Computed values

crystal	method	remark	result
W on Zn(0001) in pseudomorphic registry	RPBE	the same calculation in r2SCAN+rVV10 missed its lab check on wetting	energy per atom to add monolayer 1 from the unstrained bulk metal (negative if it wets) 1.65 eV; energy per atom to add monolayer 2 from the unstrained bulk metal 0.49 eV; change in surface energy from the first monolayer, against the bulk metal 4.27 J/m²; binding energy per atom of the first monolayer against free atoms (positive if bound) 6.00 eV; energy per atom to bury the first monolayer under the substrate's top layer -0.55 eV
pseudomorphic Mo on single-layer MoS2	GGA-PBEsol	the same calculation in r2SCAN+rVV10 missed its lab check on wetting	energy per atom to add monolayer 1 from the unstrained bulk metal (negative if it wets) 2.36 eV; energy per atom to add monolayer 2 from the unstrained bulk metal 0.14 eV; energy per atom to add monolayer 3 from the unstrained bulk metal 0.42 eV; change in surface energy from the first monolayer, against the bulk metal 4.42 J/m²; binding energy per atom of the first monolayer against free atoms (positive if bound) 4.76 eV
pseudomorphic Os on bare TiN(111), ending in Ti	RPBE	the same calculation in r2SCAN+rVV10 missed its lab check on wetting; the slab's magnetism may be an artefact	energy per atom to add monolayer 1 from the unstrained bulk metal (negative if it wets) 0.07 eV; energy per atom to add monolayer 2 from the unstrained bulk metal 0.74 eV; energy per atom to add monolayer 3 from the unstrained bulk metal 0.26 eV; change in surface energy from the first monolayer, against the bulk metal 0.15 J/m²; binding energy per atom of the first monolayer against free atoms (positive if bound) 7.52 eV
Co on Fe(110) in pseudomorphic registry	rev-vdW-DF2	the same calculation in r2SCAN+rVV10 missed its lab check on wetting	energy per atom to add monolayer 1 from the unstrained bulk metal (negative if it wets) -0.08 eV; change in surface energy from the first monolayer, against the bulk metal -0.23 J/m²; binding energy per atom of the first monolayer against free atoms (positive if bound) 5.25 eV; energy per atom to bury the first monolayer under the substrate's top layer 0.07 eV
Os on Ir(110) in pseudomorphic registry	r2SCAN+rVV10	this method missed its lab check on wetting	energy per atom to add monolayer 1 from the unstrained bulk metal (negative if it wets) 0.42 eV; energy per atom to add monolayer 2 from the unstrained bulk metal 0.06 eV; energy per atom to add monolayer 3 from the unstrained bulk metal 0.16 eV; change in surface energy from the first monolayer, against the bulk metal 0.65 J/m²; binding energy per atom of the first monolayer against free atoms (positive if bound) 8.14 eV; energy per atom to bury the first monolayer under the substrate's top layer -0.39 eV
pseudomorphic Pt on V(110)	r2SCAN+rVV10	this method missed its lab check on wetting; the program warned about an electronic state; the slab's magnetism may be an artefact	energy per atom to add monolayer 1 from the unstrained bulk metal (negative if it wets) -1.13 eV; energy per atom to add monolayer 3 from the unstrained bulk metal 0.34 eV; change in surface energy from the first monolayer, against the bulk metal -2.89 J/m²; binding energy per atom of the first monolayer against free atoms (positive if bound) 7.24 eV
pseudomorphic Fe on W(110)	rev-vdW-DF2	the same calculation in r2SCAN+rVV10 missed its lab check on wetting	energy per atom to add monolayer 1 from the unstrained bulk metal (negative if it wets) -0.11 eV; energy per atom to add monolayer 2 from the unstrained bulk metal 0.07 eV; energy per atom to add monolayer 3 from the unstrained bulk metal 0.26 eV; change in surface energy from the first monolayer, against the bulk metal -0.24 J/m²; binding energy per atom of the first monolayer against free atoms (positive if bound) 5.14 eV; energy per atom to bury the first monolayer under the substrate's top layer 0.54 eV
pseudomorphic Ta on Pt(100)	GGA-PBEsol	the same calculation in r2SCAN+rVV10 missed its lab check on wetting	energy per atom to add monolayer 1 from the unstrained bulk metal (negative if it wets) -0.26 eV; energy per atom to add monolayer 2 from the unstrained bulk metal -0.32 eV; energy per atom to add monolayer 3 from the unstrained bulk metal 0.30 eV; change in surface energy from the first monolayer, against the bulk metal -0.54 J/m²; binding energy per atom of the first monolayer against free atoms (positive if bound) 9.19 eV; energy per atom to bury the first monolayer under the substrate's top layer -1.81 eV
Al on W(100) in pseudomorphic registry	RPBE	the same calculation in r2SCAN+rVV10 missed its lab check on wetting	energy per atom to add monolayer 1 from the unstrained bulk metal (negative if it wets) -1.72 eV; energy per atom to add monolayer 2 from the unstrained bulk metal 0.10 eV; energy per atom to add monolayer 3 from the unstrained bulk metal -0.22 eV; change in surface energy from the first monolayer, against the bulk metal -2.69 J/m²; binding energy per atom of the first monolayer against free atoms (positive if bound) 4.87 eV; energy per atom to bury the first monolayer under the substrate's top layer 2.22 eV
pseudomorphic Ti on Re(0001)	GGA-PBEsol	the same calculation in r2SCAN+rVV10 missed its lab check on wetting	energy per atom to add monolayer 1 from the unstrained bulk metal (negative if it wets) -0.34 eV; energy per atom to add monolayer 2 from the unstrained bulk metal 0.10 eV; energy per atom to add monolayer 3 from the unstrained bulk metal 0.11 eV; change in surface energy from the first monolayer, against the bulk metal -0.84 J/m²; binding energy per atom of the first monolayer against free atoms (positive if bound) 6.17 eV; energy per atom to bury the first monolayer under the substrate's top layer 0.11 eV
Fe on Mo(110) in pseudomorphic registry	RPBE	the same calculation in r2SCAN+rVV10 missed its lab check on wetting	energy per atom to add monolayer 1 from the unstrained bulk metal (negative if it wets) -0.04 eV; energy per atom to add monolayer 2 from the unstrained bulk metal 0.03 eV; energy per atom to add monolayer 3 from the unstrained bulk metal 0.17 eV; change in surface energy from the first monolayer, against the bulk metal -0.10 J/m²; binding energy per atom of the first monolayer against free atoms (positive if bound) 4.31 eV; energy per atom to bury the first monolayer under the substrate's top layer 0.42 eV
pseudomorphic Ti on bare cubic TaN(100)	r2SCAN+rVV10	this method missed its lab check on wetting; depends on the slab's thickness, as the crystal is unstable; a soft, vacancy-free slab, unlike the real crystal; the slab's layers can slide, which moves energies by 0.2 eV	energy per atom to add monolayer 1 from the unstrained bulk metal (negative if it wets) -0.44 eV; energy per atom to add monolayer 2 from the unstrained bulk metal -0.18 eV; change in surface energy from the first monolayer, against the bulk metal -0.73 J/m²; binding energy per atom of the first monolayer against free atoms (positive if bound) 5.31 eV
Al on Ta(110) in pseudomorphic registry	RPBE	the same calculation in r2SCAN+rVV10 missed its lab check on wetting	energy per atom to add monolayer 1 from the unstrained bulk metal (negative if it wets) -0.71 eV; energy per atom to add monolayer 2 from the unstrained bulk metal -0.11 eV; energy per atom to add monolayer 3 from the unstrained bulk metal 0.05 eV; change in surface energy from the first monolayer, against the bulk metal -1.44 J/m²; binding energy per atom of the first monolayer against free atoms (positive if bound) 3.87 eV; energy per atom to bury the first monolayer under the substrate's top layer 0.62 eV
Au on Ag(110) in pseudomorphic registry	RPBE	the same calculation in r2SCAN+rVV10 missed its lab check on wetting	energy per atom to add monolayer 1 from the unstrained bulk metal (negative if it wets) -0.12 eV; energy per atom to add monolayer 2 from the unstrained bulk metal 0.00 eV; energy per atom to add monolayer 3 from the unstrained bulk metal 0.03 eV; change in surface energy from the first monolayer, against the bulk metal -0.15 J/m²; binding energy per atom of the first monolayer against free atoms (positive if bound) 2.58 eV; energy per atom to bury the first monolayer under the substrate's top layer -0.05 eV
pseudomorphic Hf overlayer on clean ZrN(100)	GGA-PBEsol	the same calculation in r2SCAN+rVV10 missed its lab check on wetting	energy per atom to add monolayer 1 from the unstrained bulk metal (negative if it wets) 0.27 eV; energy per atom to add monolayer 2 from the unstrained bulk metal -0.20 eV; energy per atom to add monolayer 3 from the unstrained bulk metal 0.10 eV; change in surface energy from the first monolayer, against the bulk metal 0.41 J/m²; binding energy per atom of the first monolayer against free atoms (positive if bound) 6.79 eV
Re on Ag(110) in pseudomorphic registry	GGA-PBEsol	the same calculation in r2SCAN+rVV10 missed its lab check on wetting	energy per atom to add monolayer 1 from the unstrained bulk metal (negative if it wets) 3.85 eV; energy per atom to add monolayer 2 from the unstrained bulk metal -0.89 eV; energy per atom to add monolayer 3 from the unstrained bulk metal -0.05 eV; change in surface energy from the first monolayer, against the bulk metal 5.30 J/m²; binding energy per atom of the first monolayer against free atoms (positive if bound) 4.94 eV; energy per atom to bury the first monolayer under the substrate's top layer -0.99 eV